DFT results

Q: What does r2SCAN meta-GGA give for strontium copper germanide (SrCuGe) (space group P63/mmc, #194)?
A: The width of the central 80% of the occupied Cu d states is 1.29 eV.